{"formula": "pristine CoSi2(111) terminated by a complete Si–Co–Si triple layer", "case": "surface Si atom (bonded to 3 Co and 3 Si, and to O of the adsorbate; 0.1 Å below the adsorbate-free surface's top heavy atom) beside reacted HCOOH (split into OH (on Si) and CHO (on Co and Si)), coverage 0.91 per nm²", "xc": "r2SCAN+rVV10", "remark": "other products may be lower", "shortest bond length Si-Co [Å]": 2.23, "longest bond length Si-Co [Å]": 2.34, "shortest bond length Si-Si [Å]": 2.55, "longest bond length Si-Si [Å]": 2.60, "bond length Si-O (to the adsorbate) [Å]": 1.77}